DFT results

| formula | system | functional | remark | ground-state intrinsic atomic orbital charge q_IAO of Ge [e] |
|---|---|---|---|---|
| fully strained Si0.5Ge0.5 epilayer on (001)-oriented silicon | Ge atom (bonded to 2 Si at 2.40 to 2.41 Å and 1 Ge at 2.58 Å; 2.1 Å from the defect's centre; 2.2 Å into the Si0.5Ge0.5 from the interface) at a Ge vacancy (charge 0; 0.7 Å into the Si0.5Ge0.5 from the interface) in a stack | HSE06 | one small model of the interface; includes a wider rearrangement of the stack; atoms move off their sites | -0.06 |